DFT results

wurtzite InN (space group P63mc), Ge on In's site, charge +1; DFT (PBEsol) (remark: the host's gap nearly or wholly closes in this functional); stretching force constant between Ge and N (the nearest N) 8.8 eV/Å²; stretching force constant between Ge and N (the 2nd to 4th nearest N) 8.2 eV/Å²